Compound	Functional	Remark	ε(0)
amorphous Hf0.42Al0.34Ta0.24O1.95	r2SCAN	a learned potential made the glass	15.489
amorphous Ta0.91Hf0.09O2.455	r2SCAN	a learned potential made the glass	20.026
amorphous Si0.82Y0.18O1.91	r2SCAN	a learned potential made the glass	5.796
amorphous Sn0.61In0.39O1.805	r2SCAN	a learned potential made the glass	17.022
amorphous Si40B33Al27 oxide	r2SCAN	a learned potential made the glass	4.132
amorphous Zn0.59In0.41O1.205	r2SCAN	a learned potential made the glass	14.004
amorphous Ge23S77	r2SCAN	a learned potential made the glass	5.568
amorphous Si42B29Ge18Al11 oxide	r2SCAN	a learned potential made the glass	4.353
amorphous Al50Si50 oxynitride with 28% N	r2SCAN	a learned potential made the glass	7.303
amorphous As24S76	r2SCAN	a learned potential made the glass	6.672
amorphous Hf0.59Si0.18Al0.15Ti0.08O1.925	r2SCAN	a learned potential made the glass	14.416
amorphous Si53H37O10 at 1.941 g/cm³	r2SCAN	a learned potential made the glass	8.505